{"compound": "thermal ALD of Ni2Si on Ni-terminated δ-Ni2Si(100) (axes b < a < c) from Ni(CH2CHCH2)Cp, then SiCl4, then H2", "system": "doses: 10 Pa for 2 s then 100 Pa for 10 s then 100 Pa for 10 s, with 5 s purges", "method": "a mean-field microkinetic model on rev-vdW-DF2 (worse than guessing on published processes)", "remark": "this model missed its lab check; growth from the precursor alone may be false; the precursor already loosens a ligand as it lands; the model has no sink for the precursor's carbon, so any that stays limits growth; rests on which adsorbates are assumed to crowd each other; the precursor may go on decomposing, so the real window may end far lower; the film may be impure; a dose's limit may be the assumed depth at some temperatures", "lowest temperature of the ALD window (scanned from 50 to 400 °C) [°C]": 150}
{"compound": "Ru-on-Ru(10-15) thermal ALD (precursor: Ru(ethylbenzene)(1,3-butadiene), reactant: HCOOH)", "system": "doses: 10 Pa for 2 s then 100 Pa for 10 s, with 5 s purges, PhEt: ethylbenzene", "method": "a mean-field microkinetic model on optB88-vdW//rev-vdW-DF2 (worse than guessing on published processes)", "remark": "this model missed its lab check; every site acts as a step edge in the model; the precursor already loosens a ligand as it lands; the model has no sink for the precursor's carbon, so any that stays limits growth", "lowest temperature of the ALD window (scanned from 50 to 400 °C) [°C]": 200}